## Sc6Pd4CuAg in I4/mmm
PBEsol results
density of states within about 0.4 eV of the Fermi energy: 0.760 states/eV per atom
Sc3Pd2Cu–Sc3Pd2Ag mixing energy (P4/mmm endmembers as reference): 6.092 meV/atom

## phi-AgIn2 in I4/mcm
LDA results
density of states within about 0.4 eV of the Fermi energy: 0.397 states/eV per atom